DFT (r2SCAN) gives ordered In0.25Ga1.75O3 (P-1, triclinic) (at 600 K) a median phonon MFP for thermal transport of 44 nm, a median vg (heat carriers) of 3.4 km s⁻¹ and a thermal-conductivity-weighted median phonon lifetime of 9.4 ps. r2SCAN+rVV10 predicts that CsDyS2 (R-3m, rhombohedral) (at 300 K) has a median phonon MFP for thermal transport of 28 nm, a median vg (heat carriers) of 1.9 km s⁻¹ and a thermal-conductivity-weighted median phonon lifetime of 13 ps. r2SCAN+U gives CaMnO3 (R-3) (at 600 K) a median phonon MFP for thermal transport of 15 nm, a median vg (heat carriers) of 4.0 km s⁻¹ and a thermal-conductivity-weighted median phonon lifetime of 3.6 ps. r2SCAN+rVV10 predicts that BaMg2P2 (P-3m1, trigonal) (at 300 K) has a median phonon MFP for thermal transport of 54 nm, a median vg (heat carriers) of 3.1 km s⁻¹ and a thermal-conductivity-weighted median phonon lifetime of 18 ps. DFT (r2SCAN) gives La5O2NS4 (C2/m, monoclinic) (at 300 K) a median phonon MFP for thermal transport of 42 nm, a median vg (heat carriers) of 2.5 km s⁻¹ and a thermal-conductivity-weighted median phonon lifetime of 14 ps. DFT (r2SCAN) predicts that La3GaO6 (Cmc21, orthorhombic) (at 600 K) has a median phonon MFP for thermal transport of 20 nm, a median vg (heat carriers) of 2.6 km s⁻¹ and a thermal-conductivity-weighted median phonon lifetime of 5.9 ps. r2SCAN+U predicts that Ba2Fe(BO3)2 (P-1, triclinic) (at 300 K) has a median phonon MFP for thermal transport of 12 nm, a median vg (heat carriers) of 2.3 km s⁻¹ and a thermal-conductivity-weighted median phonon lifetime of 4.6 ps. r2SCAN+U predicts that Sr2Mn3O8 (C2/m, monoclinic) (at 300 K) has a median phonon MFP for thermal transport of 68 nm, a median vg (heat carriers) of 3.4 km s⁻¹ and a thermal-conductivity-weighted median phonon lifetime of 16 ps.